Calculated properties

We ran r2SCAN on ScZr2SnN2 (space group P63/mmc) and found that its E_form is -1.52 eV per atom. When MoAs23Te24Se24 (space group #1) is calculated with r2SCAN+rVV10, the magnetic moment per atom is 0.00 μB per atom. We ran r2SCANh on Ca15Sc(AsO3)(SeO3)15 (space group #1) and found that its magnetic moment per atom is 0.00 μB per atom. When Be2PoTe (space group #115) is calculated with r2SCAN, the calculated E_gap is 1.80 eV.